Computed values

- amorphous indium gallium zinc oxide with an atomic ratio of In:Ga:Zn = 2:3:1, O atom (bonded to 3 Ga; 3.58 Å from the defect) at interstitial H (charge +1; as a hydroxyl; nearest metals Ga at 2.3 Å, In at 2.6 Å, In at 2.7 Å, In at 2.9 Å and In at 2.9 Å): LAK on r2SCAN geometries (remark: such values missed their lab check; a learned potential made the glass) ¹⁷O C_Q 5.06 MHz
- a-In-Ga-O (cation ratio In:Ga = 1:5), O atom (bonded to 1 In and 2 Ga at 1.85 to 2.08 Å), defect-free, melt-quenched sample 6: r²SCAN (remark: such values missed their lab check; a learned potential made the glass) ¹⁷O C_Q 5.46 MHz, electric field gradient asymmetry parameter 0.06
- amorphous indium gallium zinc oxide with an atomic ratio of In:Ga:Zn = 2:1:3, O atom (bonded to 2 In and 2 Zn; 3.63 Å from the defect) at an O vacancy holding two H (charge +2; as one H on metal and a hydroxyl; the missing O was bonded to 3 In and 1 Zn; nearest metals In at 2.0 Å, Zn at 2.3 Å, In at 2.4 Å, In at 2.8 Å and Zn at 2.8 Å): r²SCAN (remark: such values missed their lab check; a learned potential made the glass) ¹⁷O C_Q -2.44 MHz, electric field gradient asymmetry parameter 0.81
- amorphous In-Zn oxide (In:Zn = 2:1), O atom (bonded to 3 In and 1 Zn; 3.10 Å from the defect) at an O vacancy holding one H (charge +1; as H on metal; the missing O was bonded to 3 In; nearest metals In at 2.1 Å, In at 2.2 Å, In at 2.5 Å, Zn at 3.1 Å and Zn at 3.1 Å): r²SCAN (remark: such values missed their lab check; a learned potential made the glass) ¹⁷O C_Q 5.01 MHz, electric field gradient asymmetry parameter 0.21
- a-Ga-Zn-O (cation ratio Ga:Zn = 5:1), O atom (bonded to 2 Ga and 1 Zn; 3.36 Å from the defect) at interstitial H (charge -1; as a hydroxyl; nearest metals Ga at 2.4 Å, Ga at 2.5 Å, Ga at 2.6 Å, Ga at 2.6 Å and Ga at 2.9 Å): r²SCAN (remark: such values missed their lab check; a learned potential made the glass; metals trap two of the electrons; includes a lasting rearrangement of the glass) ¹⁷O C_Q 4.89 MHz, electric field gradient asymmetry parameter 0.73
- amorphous Ga-Zn oxide (Ga:Zn = 1:1), O atom (bonded to 2 Ga and 2 Zn at 1.85 to 2.09 Å), defect-free, quenched sample 4: HSE06 on r2SCAN geometries (remark: such values missed their lab check; a learned potential made the glass) ¹⁷O C_Q -3.20 MHz
- amorphous Ga2O3, O atom (bonded to 3 Ga; 3.14 Å from the defect) at an O vacancy (charge +2; the missing O was bonded to 3 Ga; nearest metals Ga at 1.9 Å, Ga at 2.4 Å, Ga at 2.7 Å, Ga at 3.0 Å and Ga at 3.2 Å): r²SCAN (remark: such values missed their lab check; a learned potential made the glass) ¹⁷O C_Q 5.77 MHz, electric field gradient asymmetry parameter 0.32
- amorphous Ga-Zn oxide (Ga:Zn = 2:1), O atom (bonded to 3 Ga; 3.64 Å from the defect) at an O vacancy (charge +2; the missing O was bonded to 2 Ga and 2 Zn; nearest metals Ga at 2.1 Å, Ga at 2.3 Å, Zn at 2.4 Å, Zn at 2.7 Å and Ga at 3.6 Å): r²SCAN (remark: such values missed their lab check; a learned potential made the glass) ¹⁷O C_Q 6.65 MHz, electric field gradient asymmetry parameter 0.23
- glassy InGaZnO4, O atom (bonded to 1 In, 1 Ga and 1 Zn; 3.02 Å from the defect) at an O vacancy holding one H (charge -1; as H on metal; the missing O was bonded to 1 In, 1 Ga and 1 Zn; nearest metals Zn at 1.7 Å, In at 1.9 Å, Ga at 2.3 Å, Ga at 2.6 Å and Ga at 3.1 Å): HSE06 on r2SCAN geometries (remark: such values missed their lab check; a learned potential made the glass; it may ionize in a larger cell; metals trap two of the electrons, and in HSE06 such forms are almost never as stable as charge +1) ¹⁷O C_Q 5.39 MHz
- amorphous indium gallium zinc oxide with an atomic ratio of In:Ga:Zn = 3:2:1, O atom (bonded to 2 In and 2 Zn; 3.93 Å from the defect) at an O vacancy holding two H (charge 0; as two H on metals; the missing O was bonded to 2 In, 1 Ga and 1 Zn; nearest metals Zn at 1.7 Å, Ga at 2.0 Å, In at 2.8 Å, In at 2.8 Å and In at 3.2 Å): r²SCAN (remark: such values missed their lab check; a learned potential made the glass; includes a lasting rearrangement of the glass) ¹⁷O C_Q -3.07 MHz, electric field gradient asymmetry parameter 0.65
- a-In-Ga-O (cation ratio In:Ga = 2:1), O atom (bonded to 2 In and 1 Ga; 3.52 Å from the defect) at an O vacancy holding one H (charge +1; as H on metal; the missing O was bonded to 4 In; nearest metals In at 2.1 Å, In at 2.1 Å, In at 2.4 Å, In at 2.5 Å and Ga at 3.4 Å): LAK on r2SCAN geometries (remark: such values missed their lab check; a learned potential made the glass; the sign means little, as η is near 1) ¹⁷O C_Q 3.00 MHz
- a-In-Ga-O (cation ratio In:Ga = 3:1), O atom (bonded to 2 In and 1 Ga; 3.63 Å from the defect) at an O vacancy holding two H (charge 0; as two H on metals; the missing O was bonded to 3 In and 1 Ga; nearest metals Ga at 2.1 Å, In at 2.2 Å, In at 2.2 Å, In at 2.3 Å and In at 3.6 Å): r²SCAN (remark: such values missed their lab check; a learned potential made the glass) ¹⁷O C_Q 4.51 MHz, electric field gradient asymmetry parameter 0.15
- amorphous In-Ga-Zn oxide (In:Ga:Zn = 1:3:6), O atom (bonded to 1 In, 1 Ga and 2 Zn; 2.71 Å from the defect) at interstitial H (charge -1; as H on metal; nearest metals Ga at 1.6 Å, Ga at 2.0 Å, Ga at 2.9 Å, In at 3.0 Å and Zn at 3.3 Å): HSE06 on r2SCAN geometries (remark: such values missed their lab check; a learned potential made the glass; usually not the lowest form at this charge) ¹⁷O C_Q 2.88 MHz
- amorphous indium gallium zinc oxide with an atomic ratio of In:Ga:Zn = 1:2:1, O atom (bonded to 1 In, 1 Ga and 1 Zn at 1.84 to 2.08 Å), defect-free, melt-quenched sample 7: r²SCAN (remark: such values missed their lab check; a learned potential made the glass) ¹⁷O C_Q 3.85 MHz, electric field gradient asymmetry parameter 0.44
- a-Ga-Zn-O (cation ratio Ga:Zn = 1:5), O atom (bonded to 4 Zn; 3.38 Å from the defect) at an O vacancy holding one H (charge -1; as H on metal; the missing O was bonded to 4 Zn; nearest metals Zn at 1.6 Å, Zn at 1.8 Å, Zn at 1.8 Å, Zn at 2.5 Å and Zn at 3.4 Å): r²SCAN (remark: such values missed their lab check; a learned potential made the glass; metals trap two of the electrons, and in HSE06 such forms are almost never as stable as charge +1) ¹⁷O C_Q -1.68 MHz, electric field gradient asymmetry parameter 0.58
- a-In-Zn-O (cation ratio In:Zn = 5:1), O atom (neighbours In at 2.08 Å (which has 6 O), In at 2.09 Å (5 O), In at 2.17 Å (5 O); 2.35 Å from the defect) at interstitial H (charge -1; as H on metal; nearest metals Zn at 1.7 Å, In at 1.9 Å, In at 2.3 Å, In at 3.1 Å and In at 3.4 Å): HSE06 on r2SCAN geometries (remark: such values missed their lab check; a learned potential made the glass; usually not the lowest form at this charge; the sign means little, as η is near 1) ¹⁷O C_Q 2.83 MHz, electric field gradient asymmetry parameter 0.97